Simulation summary

With HSE06 on r2SCAN geometries, we obtain for an O atom (bonded to 2 Ga and 1 Zn; 3.26 Å from the defect) at interstitial H (charge -1; as H on metal; nearest metals Zn at 1.6 Å, Zn at 2.0 Å, Zn at 2.6 Å, Ga at 3.1 Å and Ga at 3.2 Å) in amorphous InGaZnO4 of low density (5.53 g/cm³) (remark: such values missed their lab check; a learned potential made the glass; usually not the lowest form at this charge) a quadrupole coupling C_Q of ¹⁷O of 4.96 MHz.